First-principles data

r2SCAN+U predicts that monoclinic FeZnLa₂O₆ [#14] has a volume of 12 Å³/atom.
r2SCAN gives orthorhombic Pb₃PtNa₂ [#63] a volume of 28 Å³/atom.
r2SCAN+U gives tetragonal FeLaO₄ [#141] a volume of 15 Å³/atom.
r2SCAN predicts that tetragonal LaPbTlSe₆ [#97] has a volume of 28 Å³/atom.
r2SCAN predicts that Li11Co2N7 [P1] has a volume of 9 Å³/atom.
r2SCAN+rVV10 gives KSrHgSb [F-43m] a volume of 32 Å³/atom.
r2SCAN gives tetragonal Be₆Ni₆Ca [#139] a volume of 10 Å³/atom.
r2SCAN predicts that Ba2Mn2ZnAs2O2 [I4/mmm] has a volume of 20 Å³/atom.